Crystal  Symmetry  Case  Functional  Remark  Result  experimental value
tetragonal TaRu  -  -  DFT (LDA)  -  DOS near EF (about ±0.2 eV) 0.971 states/eV per atom; mean Fermi speed 5.157 10⁵ m/s  -
Hf₄CN₃  C2/m, monoclinic  -  DFT (r2SCAN)  -  DOS near EF (about ±0.2 eV) 0.259 states/eV per atom  -
TiTaGe₂  Pmm2, orthorhombic  (001)-plane biaxial strain: +2.4%  DFT-PBE  -  DOS near EF (about ±0.2 eV) 0.471 states/eV per atom; mean Fermi speed 5.967 10⁵ m/s  -
B1 GaAs  -  -  DFT-PBE  -  DOS near EF (about ±0.2 eV) 0.578 states/eV per atom; mean Fermi speed 9.144 10⁵ m/s; modulus of rigidity (Hill average) 21.42 GPa; VRH-averaged elastic modulus E 58.57 GPa; total energy per atom referenced to the zinc-blende (B3) structure 310.9 meV per atom; ν (Hill average) 0.367  GaAs (F-43m): Young's modulus 119 GPa (single crystal); GaAs (phase not stated): shear modulus 46.6 GPa (isotropic average); GaAs (sphalerite, F-43m): Poisson's ratio 0.29
Cu2MgSnS4  P-3m1  at 4 GPa  DFT-PBE  -  DOS near EF (about ±0.2 eV) 0.506 states/eV per atom  -
TaNbP₂  P4/mmm, tetragonal  -  DFT (LDA)  doubtful  DOS near EF (about ±0.2 eV) 0.752 states/eV per atom; mean Fermi speed 6.062 10⁵ m/s  -
BaSrHgP₂  P3m1, trigonal  -  DFT-PBEsol  -  DOS near EF (about ±0.2 eV) 0.115 states/eV per atom  -
Hf2TiMoN4  P4mm  at 6 GPa  DFT (r2SCAN)  -  DOS near EF (about ±0.2 eV) 0.457 states/eV per atom  -